formula & space group & case & method & remark & result \\
\hline
Si5Ge4Sn & R3m & +0.8% biaxial strain in the (0001) plane & rev-vdW-DF2 & - & DOS within ~0.2 eV of E$_F$ 0.063 states/eV per atom \\
tetragonal InLaN$_2$ & P4/mmm & at p = 6 GPa & r2SCAN+rVV10 & - & DOS within ~0.2 eV of E$_F$ 0.210 states/eV per atom; average v$_F$ 2.995 10⁵ m/s \\
Mn3GaP & Pm-3m & - & DFT (r2SCAN) & not the ground state & DOS within ~0.2 eV of E$_F$ 0.306 states/eV per atom; spin polarisation in the vicinity of the Fermi level -50.33 %; largest local spin magnetic moment μ$_{spin}$ 3.758 μ_B \\
Mn2NiZn & P4/mmm & - & DFT (PBEsol) & - & DOS within ~0.2 eV of E$_F$ 0.725 states/eV per atom; average v$_F$ 3.241 10⁵ m/s; spin polarisation in the vicinity of the Fermi level -44.95 %; largest local spin magnetic moment μ$_{spin}$ 3.329 μ_B \\
tantalum tungsten molybdenum phosphide TaWMo₂P₄ & Pmm2 & - & vdW-DF-cx & - & DOS within ~0.2 eV of E$_F$ 0.434 states/eV per atom \\
TaSn2Se6 & P-3m1 & +2% biaxial strain in the (0001) plane & optB88-vdW & - & DOS within ~0.2 eV of E$_F$ 0.335 states/eV per atom; strain-induced change in total energy 8.024 meV atom⁻¹; mean biaxial stress (tension positive) 2.263 GPa \\
Fe3CoB4 & Pm & - & WC & - & DOS within ~0.2 eV of E$_F$ 0.683 states/eV per atom; spin polarisation in the vicinity of the Fermi level -72.71 %; largest local spin magnetic moment μ$_{spin}$ 1.310 μ_B \\
RuCo3GeSi3 & R3 & +0.75% biaxial strain in the (0001) plane & DFT (PBEsol) & - & DOS within ~0.2 eV of E$_F$ 0.620 states/eV per atom; spin polarisation in the vicinity of the Fermi level -44.41 %; largest local spin magnetic moment μ$_{spin}$ 0.269 μ_B; strain-induced change in total energy 1.544 meV atom⁻¹; mean biaxial stress (tension positive) 2.696 GPa \\